Calculated properties

formula; functional; result
monoclinic Cu₂SiS₃(010)/cubic CdTe(110) heterojunction; r2SCAN+rVV10 with HSE06 band edges; "valence offset (film less substrate) 0.00 eV; conduction offset (film less substrate) 1.21 eV"
I-42d CuGaSe2(110) on F-43m ZnS(110); r2SCAN+rVV10; valence offset (film less substrate) 1.41 eV